Calculated properties

formula & symmetry & system & method & remark & surface energy [J/m²] \\
\hline
Ni4SnSb12 & Im-3 & (110) surface, no spin & DFT-r2SCAN & - & 0.41 \\
La2MgMnO6 & P21/c & (11-2) surface & r2SCAN+U & - & 1.37 \\
Pd20Te7 & R-3 & (01-12) surface & r2SCAN+rVV10 & - & 1.14 \\
monoclinic Ba2Ag2Sn (2 0 1) & C2/c, No. 15 & - & r2SCAN+rVV10 & - & 0.74 \\
monoclinic Pb2Te3 (0 0 1) & C2/c, No. 15 & - & r2SCAN+rVV10 & - & 0.37 \\
Sn3Te4 & Pm-3m & (100) surface & r2SCAN+rVV10 & perhaps lowered by a distortion & 0.23 \\
Au2HfIn & Fm-3m & (331) surface & DFT-r2SCAN & - & 1.05 \\
D023-ZrGa3 (1 1 2) & - & - & DFT (LDA) & - & 1.48 \\
hexagonal ScRuGe (20-21) & P-62m, No. 189 & - & DFT-r2SCAN & - & 1.94 \\
AuNb2Se6 & C2/m & (20-1) surface & r2SCAN+rVV10 & - & 0.20 \\
monoclinic Rb2Ge2S5 (1 0 0) & C2/c, No. 15 & - & DFT-r2SCAN & - & 0.13 \\
EuGe2-type SrGe2 (01-11) & - & - & DFT-r2SCAN & - & 0.60 \\